amorphous InGaZnO4 (a-InGaZnO4), Ga atom (bonded to 4 O; 3.26 Å from the defect) at interstitial H (charge -1; as H on metal; nearest metals Ga at 1.7 Å, Zn at 1.7 Å, Zn at 2.7 Å, Ga at 3.3 Å and Ga at 3.3 Å) by HSE06 on r2SCAN geometries (remark: such values missed their lab check; a learned potential made the glass; usually not the lowest form at this charge; includes a lasting rearrangement of the glass) -> ⁷¹Ga C_Q 10.6 MHz
MoO2I2 adsorbed on Mo(110) precovered with 7.1 CH3 per nm², 1.12 nm² cell by r2SCAN+rVV10//rev-vdW-DF2 (remark: the same calculation in rev-vdW-DF2 missed its lab check on clean surfaces) -> adsorption energy ΔE_ads (exothermic negative) -3.97 eV
MgO (Fm-3m, #225), lead substitutional on magnesium (Pb_Mg), charge +1, spin 1/2, about Oh symmetry, nucleus: Pb with 6 O at 2.24 Å, part of the defect and with the most spin by PBEsol on HSE06 geometries -> Voronoi atomic spin population ρ 0.262 electrons
an O vacancy with added N near the interface of orthorhombic Hf0.5Zr0.5O2(100) on amorphous SiO2, 0.3 Å into the orthorhombic Hf0.5Zr0.5O2 from interface 1 by hybrid DFT (HSE06) (remark: one site in one model; the passivant doesn't stay bonded at the defect; this method missed its lab check) -> Fermi contact coupling of 14N at the atom carrying the most spin, charge state +4 34.6 MHz